Calculated properties

Task: estimate the r²SCAN+rVV10 result for the reaction Ta-O-H* + AlMe3 → Ta-O-AlMe2* + CH4 (next cycle's ligand exchange; following O-H* + TaCl5 → O-TaCl4* + HCl and then O-TaCl4* + H2O → O-TaCl3(OH)* + HCl and then O-TaCl3(OH)* + H2O → O-TaCl2(OH)2* + HCl and then O-TaCl2(OH)2* + H2O → O-TaCl(OH)3* + HCl and then O-TaCl(OH)3* + H2O → O-Ta(OH)4* + HCl; the grafted Ta is bonded to one O and one OH of the surface) on low-cristobalite SiO2(101) carrying 4.9 single (Q³) SiOH groups per 100 Å² (slab area 1.63 nm² per cell).
Answer: highest occupied level of the slab (before the step, relative to vacuum) -7.53 eV, lowest unoccupied level of the slab (before the step, relative to vacuum) -1.79 eV and change in the cell's outward dipole (at the transition state, from the surface before the step) 0.18 e Å